* C3H10CaCl2N2O4 (space group No. 2): r2SCAN+rVV10 minimum O–H interatomic distance 0.98 angstrom, minimum N–H interatomic distance 1.01 angstrom, minimum C–H interatomic distance 1.09 angstrom, minimum C–O interatomic distance 1.25 angstrom, minimum H–Cl interatomic distance 2.11 angstrom, minimum Ca–O interatomic distance 2.26 angstrom
* CaMgIn6 (space group No. 187): r2SCAN meta-GGA formation energy from the elements -0.20 eV per atom